When an O atom (bonded to 3 Ga at 1.80 to 1.99 Å) in a-InGaZnO₄ (cooling rate 270 K/ps) (quenched structure 4, no defects) is calculated with LAK on r²SCAN geometries (remark: such values missed their lab check; a learned potential made the glass), the ¹⁷O quadrupole coupling constant (C_Q) is 4.19 MHz.